| Crystal | System | Method | Remark | Transition-state energy relative to the gas-phase reactant [eV] |
|---|---|---|---|---|
| H-transfer step from adsorbed CH3CH2CH3 to the Mo(111) surface, CH3CH2CH3* → CH3CH2CH2* + H* | - | RPBE//rev-vdW-DF2 | - | 0.95 |
| reaction Ru(EtCp)2* → Ru(EtCp)* + (EtCp)* on Ru(0001) precovered with 5.0 H per nm² | cell cross-section 1.59 nm^2 | RPBE//rev-vdW-DF2 | the search may have missed a lower arrangement of the layer; a lower path, on which other bonds change too, may exist; the path may rise further; only an estimate, as no saddle converged | 2.66 |